First-principles data

SnCu4Mn in F-43m, cubic
functional: r²SCAN
theoretical density: 8.56 g/cc
energy above the convex hull of competing phases: 5 meV per atom
energy of cohesion: 3.72 eV per atom
electronic density of states at the Fermi level N(EF): 0.15 per eV per atom

N-phase sodium niobate
functional: r²SCAN
theoretical density: 4.55 g/cc
energy above the convex hull of competing phases: -51 meV per atom
energy of cohesion: 5.95 eV per atom
lab value: NaNbO3 (orthorhombic, Pbcm): density = 4.55 g/cm³

Pb7Tl4Ba3 in C2/m, monoclinic
functional: r²SCAN
theoretical density: 9.21 g/cc
energy above the convex hull of competing phases: 24 meV per atom
energy of cohesion: 2.83 eV per atom
electronic density of states at the Fermi level N(EF): 0.38 per eV per atom

CuTlPSe3 in P21/c, monoclinic
functional: r2SCAN+rVV10
theoretical density: 6.02 g/cc
energy above the convex hull of competing phases: -11 meV per atom
energy of cohesion: 3.32 eV per atom

CuV2 in Immm, orthorhombic, treated as non-magnetic
functional: r²SCAN
theoretical density: 7.11 g/cc
energy of cohesion: 4.26 eV per atom
electronic density of states at the Fermi level N(EF): 0.824 per eV per atom

CrTa2B2 in P4/mbm, tetragonal
functional: r²SCAN
theoretical density: 12.82 g/cc
energy above the convex hull of competing phases: -21 meV per atom
energy of cohesion: 7.08 eV per atom
electronic density of states at the Fermi level N(EF): 0.27 per eV per atom

MgAg2GeO4 in Pc, monoclinic
functional: r²SCAN
theoretical density: 5.67 g/cc
energy above the convex hull of competing phases: 41 meV per atom
energy of cohesion: 4.30 eV per atom

Fe2ThSi2 in I4/mmm, tetragonal
functional: r2SCAN+rVV10
theoretical density: 8.33 g/cc
energy above the convex hull of competing phases: -37 meV per atom
energy of cohesion: 5.72 eV per atom
electronic density of states at the Fermi level N(EF): 0.53 per eV per atom